Simulation summary

hexagonal GeSiC2 [P6_3mc] (on the lattice of TiSiC2) was studied in HSE03, where its calculated smallest direct gap equals 3.898 eV.